Task: estimate the optB88-vdW result for oxygen substituting for nitrogen (O_N) (site 2 of 2) in Al4Ti8CN3 in P-3m1, trigonal (O doping level: 16.7%).
Answer: electronic density of states near the Fermi level (within about 0.4 eV) 0.467 states/eV per atom

Q: What does r²SCAN give for La substituting for Sc (8-fold site) in Sc4AgZnGa2 in R-3m (1 in 16)?
A: The electronic density of states near the Fermi level (within about 0.4 eV) is 0.676 states/eV per atom.

Task: estimate the r2SCAN+SOC result for gold substituting for rhodium (Au_Rh) in CoRh4V4 in I4/mmm, tetragonal (1 out of 12).
Answer: electronic density of states near the Fermi level (within about 0.4 eV) 1.035 states/eV per atom

Task: estimate the PBEsol result for bromine substituting for tellurium (Br_Te) in ScTeS in Cmcm, orthorhombic (1 out of 12).
Answer: electronic density of states near the Fermi level (within about 0.4 eV) 0.342 states/eV per atom

Task: estimate the WC result for ScRuSi in P-62m.
Answer: electronic density of states near the Fermi level (within about 0.4 eV) 0.308 states/eV per atom

Task: estimate the rVV10 result for a neutral tungsten vacancy (V_W) (site 2 of 2) in SnW2NbS8 in P3m1, trigonal (36-site supercell).
Answer: electronic density of states near the Fermi level (within about 0.4 eV) 0.293 states/eV per atom

Task: estimate the TPSS result for Pt3ZrCa2Ge4 in P-4m2, tetragonal.
Answer: electronic density of states near the Fermi level (within about 0.4 eV) 0.453 states/eV per atom

Task: estimate the PBEsol result for NiCu3Co in Cm, monoclinic (remark: doubtful: two programs disagree under PBEsol).
Answer: electronic density of states near the Fermi level (within about 0.4 eV) 0.968 states/eV per atom